{"compound": "V7Cu", "space_group": "I4/mmm", "method": "MACE-MPA-0 (machine-learned potential)", "frequency of the lowest Γ-point optical mode (negative values denote imaginary frequencies) [1/cm]": 120.7}